Computed values

Task: estimate the optB88-vdW//rev-vdW-DF2 result for the reaction Ir(C2H4)2(acac)* + O* → Ir(CH3C(O)CC(CH3)O)(C2H4)2* + OH* on Ir(211) precovered with 7.7 O per nm² (1.82 nm² cell, acac: acetylacetonate) (remark: the same calculation in rev-vdW-DF2 missed its lab check on clean surfaces' barriers; the barrier may be too high, as the path starts above the reactants' lowest state).
Answer: activation energy E$_a$ (reference: reactants adsorbed separately) 2.72 eV